FeGa2(PO4)3 (C2), (10-1) surface, ending in O over O and GaPO2 | r²SCAN+U | vertical relaxation of surface oxygen (negative towards the centre of the slab): -0.84 Å
tetragonal ScAu4 (121) (I4/m), ScAu4 termination above ScAu4 | DFT-r2SCAN | vertical relaxation of surface gold (negative towards the centre of the slab): 0.07 Å | vertical relaxation of surface scandium (negative towards the centre of the slab): -0.07 Å
tetragonal sodium tetrachloropalladate (001) (P4/ncc), PdCl4 termination above 4 Na | DFT-r2SCAN | vertical relaxation of surface chlorine (negative towards the centre of the slab): -0.01 Å | vertical relaxation of surface palladium (negative towards the centre of the slab): -0.05 Å
L12 Ni3Sn (Pm-3m), (110) surface, ending in half a plane of NiSn over 2 Ni | DFT-r2SCAN | vertical relaxation of surface tin (negative towards the centre of the slab): 0.03 Å | vertical relaxation of surface nickel (negative towards the centre of the slab): -0.21 Å
orthorhombic Ca2ZnCrN4 (110) (Pmn21), Zn termination above N | DFT-r2SCAN | vertical relaxation of surface zinc (negative towards the centre of the slab): -0.43 Å
monoclinic Sc4Te5Se (20-1) (C2/m), a half-occupied layer of Te termination above 2 Sc | r²SCAN+rVV10 | vertical relaxation of surface tellurium (negative towards the centre of the slab): 0.00 Å
FeCrO3 (R-3), (0001) surface, ending in Fe over 3 O | r²SCAN+U | vertical relaxation of surface iron (negative towards the centre of the slab): -0.51 Å
Hg2CdTeSe2 (Cmc21), (110) surface, ending in HgTeSe over Cd | r²SCAN+rVV10 | vertical relaxation of surface selenium (negative towards the centre of the slab): 0.15 Å | vertical relaxation of surface mercury (negative towards the centre of the slab): -0.59 Å | vertical relaxation of surface tellurium (negative towards the centre of the slab): 0.29 Å
tetragonal Y2Pd2In (110) (P4/mbm), a half-occupied layer of In termination above Y | DFT-r2SCAN | vertical relaxation of surface indium (negative towards the centre of the slab): -0.17 Å
monoclinic Sc6GeTe5 (010) (C2/m), Te termination above Te and 2 Sc | DFT-r2SCAN | vertical relaxation of surface tellurium (negative towards the centre of the slab): 0.08 Å
AgBiF4 (P4/mmm), (001) surface, ending in half a plane of Ag over 2 F | DFT-r2SCAN | vertical relaxation of surface silver (negative towards the centre of the slab): -0.33 Å
monoclinic NaSbS2 (C2/c), (001) surface, ending in NaSbS2 over NaSbS2 | DFT-r2SCAN | vertical relaxation of surface sulfur (negative towards the centre of the slab): -0.03 Å | vertical relaxation of surface sodium (negative towards the centre of the slab): 0.02 Å | vertical relaxation of surface antimony (negative towards the centre of the slab): -0.16 Å
hexagonal iron germanide (0001), a half-occupied layer of Ge termination above Fe3Ge | DFT-r2SCAN | vertical relaxation of surface germanium (negative towards the centre of the slab): 0.05 Å
trigonal SbS (0001) (P-3m1), S termination above Sb, S, Sb, S and Sb | r²SCAN+rVV10 | vertical relaxation of surface sulfur (negative towards the centre of the slab): 0.00 Å
monoclinic CaLaAl3O7 (001) (P21), O termination above LaAlO | DFT-r2SCAN | vertical relaxation of surface oxygen (negative towards the centre of the slab): -0.23 Å
Ca4Al2Si2O11 (C2), (100) surface, ending in half a plane of O over Ca | DFT-r2SCAN | vertical relaxation of surface oxygen (negative towards the centre of the slab): -0.26 Å
tetragonal Sc5Sb4Te (310) (I4/m), Sc5Sb4Te termination above Sc5Sb4Te | r²SCAN+rVV10 | vertical relaxation of surface scandium (negative towards the centre of the slab): -0.19 Å | vertical relaxation of surface antimony (negative towards the centre of the slab): 0.16 Å | vertical relaxation of surface tellurium (negative towards the centre of the slab): 0.15 Å
triclinic Y2V2O7 (01-1) (P-1), O termination above 2 V | r²SCAN+U | vertical relaxation of surface oxygen (negative towards the centre of the slab): 1.12 Å
β-tin (110), a half-occupied layer of Sn termination above Sn | DFT-r2SCAN | vertical relaxation of surface tin (negative towards the centre of the slab): 0.20 Å
tetragonal dizirconium silicide (101) (I4/mcm), Zr termination above Si | DFT-r2SCAN | vertical relaxation of surface zirconium (negative towards the centre of the slab): -0.14 Å
monoclinic Ba3Bi2(PO4)4 (100) (C2/c), a half-occupied layer of Ba termination above O | DFT-r2SCAN | vertical relaxation of surface barium (negative towards the centre of the slab): -0.47 Å
CuPt-ordered InGaAs2 (11-20) (R3m), InGaAs2 termination above InGaAs2 | r²SCAN+rVV10 | vertical relaxation of surface gallium (negative towards the centre of the slab): -0.57 Å | vertical relaxation of surface indium (negative towards the centre of the slab): -0.35 Å
beta-barium metaphosphate (001), O termination above O and P | DFT-r2SCAN | vertical relaxation of surface oxygen (negative towards the centre of the slab): -0.21 Å
orthorhombic CaMg2Ag (001) (Cmcm), Mg termination above CaAg | DFT-r2SCAN | vertical relaxation of surface magnesium (negative towards the centre of the slab): -0.14 Å
NiAu2F8 (P21/c), (011) surface, ending in F over F, Au, F and F | r²SCAN+U | vertical relaxation of surface fluorine (negative towards the centre of the slab): -0.23 Å
Co4Pt (I4/m), (101) surface, ending in Co over Co and Pt | DFT-r2SCAN | vertical relaxation of surface cobalt (negative towards the centre of the slab): -0.22 Å
CeMnSi2 (Cmcm), (150) surface, ending in Mn over 2 Si | DFT-r2SCAN | vertical relaxation of surface manganese (negative towards the centre of the slab): -0.20 Å
B11 TiAg (P4/nmm), (101) surface, ending in Ti over Ag | DFT-r2SCAN | vertical relaxation of surface titanium (negative towards the centre of the slab): -0.21 Å
orthorhombic tantalum hemicarbide (100) (Pnma), Ta termination above C | DFT-r2SCAN | vertical relaxation of surface tantalum (negative towards the centre of the slab): -0.19 Å
monoclinic SrLaGaS4 (010) (P21/m), S termination above SrLaGaS2 | r²SCAN+rVV10 | vertical relaxation of surface sulfur (negative towards the centre of the slab): -0.16 Å
Pd2OCl2 (I41/amd), (001) surface, ending in half a plane of Pd over Cl | DFT-r2SCAN | vertical relaxation of surface palladium (negative towards the centre of the slab): -1.15 Å
orthorhombic YRhO3 (010) (Pnma), a half-occupied layer of Rh termination above O | DFT-r2SCAN | vertical relaxation of surface rhodium (negative towards the centre of the slab): -0.24 Å